DFT results

IrGa<sub>3</sub> (#136), Mn on the Ir site (Mn<sub>Ir</sub>), x_Mn = 25% by SCAN => mean density of states in a window of roughly ±0.4 eV centred on E<sub>F</sub> 0.257 states/eV per atom
NbMo<sub>3</sub>N<sub>4</sub> (#187), W on the Nb site (W<sub>Nb</sub>), substituted fraction x = 1/4 by LAK (remark: doubtful: the cells may differ in a second way, such as a distortion that only some of them made, so their differences needn't come from the stated change) => mean density of states in a window of roughly ±0.4 eV centred on E<sub>F</sub> 0.334 states/eV per atom
TaVH (#8) by WC => mean density of states in a window of roughly ±0.4 eV centred on E<sub>F</sub> 0.614 states/eV per atom
VIr<sub>3</sub> (#139), Cu on the Ir site (Cu<sub>Ir</sub>) (site 2 of 2), substituted fraction x = 1/24 by DFT (r2SCAN) => mean density of states in a window of roughly ±0.4 eV centred on E<sub>F</sub> 0.719 states/eV per atom
L12 FeNi<sub>3</sub> (#221), neutral Fe-on-Ni antisite defect (Fe<sub>Ni</sub>), supercell size: 32 atoms by DFT (r2SCAN) => mean density of states in a window of roughly ±0.4 eV centred on E<sub>F</sub> 0.549 states/eV per atom, spin polarization ratio near the Fermi energy -54.62 %, M<sub>tot</sub> per cell 43.39 Bohr magnetons, maximum spin magnetic moment on a single atom 3.293 Bohr magnetons
TiVCo<sub>2</sub>Si<sub>2</sub> (#31), neutral Si-on-Co antisite defect (Si<sub>Co</sub>) (site 2 of 2), supercell size: 24 atoms by optB86b-vdW => mean density of states in a window of roughly ±0.4 eV centred on E<sub>F</sub> 0.747 states/eV per atom
α-Zr (P63/mmc) by DFT-PBEsol => mean density of states in a window of roughly ±0.4 eV centred on E<sub>F</sub> 1.096 states/eV per atom
ScV<sub>4</sub>N<sub>5</sub> (#123) by DFT-PBEsol => mean density of states in a window of roughly ±0.4 eV centred on E<sub>F</sub> 0.611 states/eV per atom
NbWS3Se (P3m1), neutral S vacancy (site 2 of 3), 24-atom cell by DFT (r2SCAN) (remark: doubtful) => mean density of states in a window of roughly ±0.4 eV centred on E<sub>F</sub> 0.409 states/eV per atom
TiVO<sub>4</sub> (#113) by vdW-DF-cx => mean density of states in a window of roughly ±0.4 eV centred on E<sub>F</sub> 0.387 states/eV per atom, spin polarization ratio near the Fermi energy 83.10 %, maximum spin magnetic moment on a single atom 0.890 Bohr magnetons
Ta<sub>3</sub>NbC<sub>4</sub> (#123) by DFT-PBE => mean density of states in a window of roughly ±0.4 eV centred on E<sub>F</sub> 0.331 states/eV per atom
CuIn<sub>2</sub>O<sub>4</sub> (#141), Ge on the In site (Ge<sub>In</sub>), substituted fraction x = 1/8 by DFT (r2SCAN) => mean density of states in a window of roughly ±0.4 eV centred on E<sub>F</sub> 0.307 states/eV per atom, spin polarization ratio near the Fermi energy -97.52 %, M<sub>tot</sub> per cell 3 Bohr magnetons, maximum spin magnetic moment on a single atom 0.554 Bohr magnetons
trigonal S2Se2VW (P3m1) by r²SCAN+D3(BJ) => mean density of states in a window of roughly ±0.4 eV centred on E<sub>F</sub> 0.186 states/eV per atom, spin polarization ratio near the Fermi energy -43.51 %, maximum spin magnetic moment on a single atom 1.034 Bohr magnetons
WReO<sub>6</sub> (#123), Cl on the O site (Cl<sub>O</sub>) (next to 2 W), x_Cl = 4.17% by DFT-PBEsol => mean density of states in a window of roughly ±0.4 eV centred on E<sub>F</sub> 0.216 states/eV per atom
Hf<sub>5</sub>Ga<sub>3</sub> (#193), Ge on the Ga site (Ge<sub>Ga</sub>), x_Ge = 8.33% by AM05 => mean density of states in a window of roughly ±0.4 eV centred on E<sub>F</sub> 0.673 states/eV per atom
Zr<sub>3</sub>Co<sub>2</sub>Ni<sub>2</sub>Si<sub>5</sub> (#25) by DFT-PBE => mean density of states in a window of roughly ±0.4 eV centred on E<sub>F</sub> 0.387 states/eV per atom